DFT results

zincblende gallium phosphide (F4̄3m, cubic), S incorporated on the P sublattice complexed with a H interstitial (S_{P}–Hᵢ), defect charge of 0 / r²SCAN (remark: such values missed their lab check, which had only other elements; one k-point can split like atoms by about 0.3 eV) / Ga 2p XPS binding energy shift from the pristine host (initial-state approximation, one atom 0.8 Å away from the defect center) -0.67 eV / initial-state P 2p BE shift vs. the perfect crystal (avg. of 2 atoms, 2.4 Å from defect center) -0.15 eV / P 2p XPS binding energy shift from the pristine host (initial-state approximation, one atom 2.5 Å away from the defect center) -0.15 eV / initial-state Ga 2p BE shift vs. the perfect crystal (avg. of 3 atoms, 3.8 Å from defect center) -0.12 eV / initial-state Ga 2p BE shift vs. the perfect crystal (avg. of 3 atoms, 3.9 Å from defect center) 0.39 eV / average initial-state P 2p core-level shift (CLS, binding-energy scale) from pristine bulk for 3 atoms in the shell 4.5 Å from the defect center, lower in value of the shell's 2 environments -0.09 eV